First-principles data

r2SCAN+rVV10//rev-vdW-DF2 gives the reaction CH2NH* → CH2N* + H* on Ni/Si-terminated NiSi(111) (remark: the same calculation in rev-vdW-DF2 missed its lab check) an activation barrier from the adsorbed reactant of 1.61 eV and an energy of the transition state relative to the gas-phase reactant of -1.16 eV.
rev-vdW-DF2 predicts that the reaction SiH2Cl2* → SiHCl2* + H* on Ni-terminated δ-Ni2Si(100) (axes b < a < c) (remark: this method missed its lab check; it probably has a faster way to split) has an activation barrier from the adsorbed reactant of 0.05 eV and an energy of the transition state relative to the gas-phase reactant of -1.79 eV.
RPBE//rev-vdW-DF2 predicts that dissociation of adsorbed AlH3Cl into AlH3* and Cl* on Al-terminated θ-CuAl2(001) has an activation barrier from the adsorbed reactant of 0.31 eV.
rev-vdW-DF2 gives the reaction W((CH3)3CN)2(N(CH3)2)* → W((CH3)3CN)2* + N(CH3)2* on W(110) (remark: this method missed its lab check) an activation barrier from the adsorbed reactant of 0.96 eV.
r2SCAN+rVV10//rev-vdW-DF2 gives the reaction SiCl3F* → SiCl2F* + Cl* on Si-terminated NiSi2(111) (remark: the same calculation in rev-vdW-DF2 missed its lab check) an activation barrier from the adsorbed reactant of 0.87 eV and an energy of the transition state relative to the gas-phase reactant of 0.46 eV.
optB88-vdW//rev-vdW-DF2 predicts that surface decomposition of CH3NH* to CH2NH* + H* on the Si termination of tetragonal-phase MoSi2(112) (remark: the same calculation in rev-vdW-DF2 missed its lab check) has an activation barrier from the adsorbed reactant of 1.24 eV.
rev-vdW-DF2 predicts that the reaction Ru(dmbd)(CO)3* → Ru(CH3C(CH)C(CH2)CH3)(CO)3* + H* on Ru(0001) precovered with 7.5 O per nm² (1.59 nm² cell, dmbd: 2,3-dimethylbutadiene) (remark: this method missed its lab check on clean surfaces' barriers; an adsorbed state may be short-lived) has an activation barrier from the adsorbed reactant of 1.01 eV.
r2SCAN+rVV10//rev-vdW-DF2 predicts that the reaction Rh(acac)(CO)2* → Rh(acac)(CO)* + CO* on Al/Rh-terminated RhAl(110) (acac: acetylacetonate) (remark: the same calculation in rev-vdW-DF2 missed its lab check) has an activation barrier from the adsorbed reactant of 0.55 eV and an energy of the transition state relative to the gas-phase reactant of -2.66 eV.
r2SCAN+rVV10//rev-vdW-DF2 gives the reaction SiHCl* → SiH* + Cl* on Si-terminated PtSi(011) (axes b < a < c) (remark: the same calculation in rev-vdW-DF2 missed its lab check) an activation barrier from the adsorbed reactant of 0.42 eV.
r2SCAN+rVV10//rev-vdW-DF2 predicts that the elementary step O2* → 2O* on the Ir(111) surface (remark: the same calculation in rev-vdW-DF2 missed its lab check) has an activation barrier from the adsorbed reactant of 0.22 eV and an energy of the transition state relative to the gas-phase reactant of -1.32 eV.
r2SCAN+rVV10//rev-vdW-DF2 gives the reaction SiHCl* → SiCl* + H* on Si-terminated C54-TiSi2(111) (remark: the same calculation in rev-vdW-DF2 missed its lab check) an activation barrier from the adsorbed reactant of 0.65 eV.
r2SCAN+rVV10//rev-vdW-DF2 predicts that the surface reaction HCO_ads → CH_ads + O_ads on single-crystal Rh(211) (remark: the same calculation in rev-vdW-DF2 missed its lab check; the slab's lower magnetic state isn't used) has an activation barrier from the adsorbed reactant of 0.75 eV.
RPBE//rev-vdW-DF2 predicts that the reaction iPr-dad* → CH3CH(CH3)NCHCNCH(CH3)CH3* + H* on Si-terminated CoSi2(111) (iPr-dad: 1,4-diisopropyl-1,4-diazabutadiene) (remark: the barrier may be too low, as DFT didn't follow the whole path) has an activation barrier from the adsorbed reactant of 0.21 eV and an energy of the transition state relative to the gas-phase reactant of -0.05 eV.
optB88-vdW//rev-vdW-DF2 predicts that CHNH* dissociation into CH* and NH* on the Co/Si-terminated CoSi(100) surface (remark: the same calculation in rev-vdW-DF2 missed its lab check) has an activation barrier from the adsorbed reactant of 1.35 eV.
optB88-vdW//rev-vdW-DF2 gives the reaction chain-C6* → 2 CCC* on Al/Sc-terminated Al3Sc(111) (chain-C6: a chain of bare carbon atoms) (remark: the same calculation in rev-vdW-DF2 missed its lab check) an activation barrier from the adsorbed reactant of 1.37 eV.
r2SCAN+rVV10//rev-vdW-DF2 predicts that surface decomposition of HCN* to CN* + H* on the Si termination of tetragonal-phase WSi2(112) (remark: the same calculation in rev-vdW-DF2 missed its lab check; the surface itself rearranges) has an activation barrier from the adsorbed reactant of 1.39 eV.
RPBE//rev-vdW-DF2 gives the reaction Cu(hfac)2* → Cu(CF3C(O)CC(CF3)O)(hfac)* + H* on Cu(111) (hfac: hexafluoroacetylacetonate) (remark: the barrier may be too low, as DFT didn't follow the whole path; the reactant is unbound in this method, so this means little) an activation barrier from the adsorbed reactant of 1.64 eV.
RPBE//rev-vdW-DF2 predicts that the dissociation of adsorbed RuCl(CO)3 into adsorbed RuCl(CO)2 and adsorbed CO on the Ru/Si-terminated (110) surface of CsCl-type RuSi (remark: the saddle has no imaginary mode on a rigid slab) has an activation barrier from the adsorbed reactant of 0.15 eV.
RPBE//rev-vdW-DF2 gives the reaction cyclo[CH2CH2CH2CHCHCH]* → chd* + H* on Mo/N-terminated β-Mo2N(001) (chd: 1,3-cyclohexadiene) an activation barrier from the adsorbed reactant of 0.42 eV.
RPBE//rev-vdW-DF2 predicts that the surface reaction NH3_ads → NH2_ads + H_ads on single-crystal Mo(111) has an activation barrier from the adsorbed reactant of 0.96 eV and an energy of the transition state relative to the gas-phase reactant of 0.28 eV.
optB88-vdW//rev-vdW-DF2 gives the dissociation of adsorbed CH3N(CH2)CH3 into adsorbed CH3N(CH)CH3 and H on the Al/Ni-terminated NiAl(110) surface (remark: the same calculation in rev-vdW-DF2 missed its lab check) an activation barrier from the adsorbed reactant of 0.74 eV.
RPBE//rev-vdW-DF2 predicts that the reaction C2H5* → CH3CH* + H* on Si/Ti-terminated Ti5Si3(0001) (remark: its magnetic state may differ from rev-vdW-DF2's; the program warned about an electronic state; the barrier may be too low, as DFT didn't follow the whole path) has an activation barrier from the adsorbed reactant of 1.10 eV.
r2SCAN+rVV10//rev-vdW-DF2 gives Rh(CH2CHCH2)(CH2CHCH) dissociation into Rh(CH2CHCH2) and CH2CHCH on the Si-terminated (011) surface of MnP-type RhSi (lattice axes b < a < c) (remark: the same calculation in rev-vdW-DF2 missed its lab check; the saddle has no imaginary mode on a rigid slab; the barrier may be too low, as DFT didn't follow the whole path) an activation barrier from the adsorbed reactant of 0.56 eV.
r2SCAN+rVV10//rev-vdW-DF2 gives the reaction AlCpCl* → AlCl* + (Cp)* on Al-terminated Al3Ti(110) (remark: the same calculation in rev-vdW-DF2 missed its lab check) an activation barrier from the adsorbed reactant of 0.62 eV.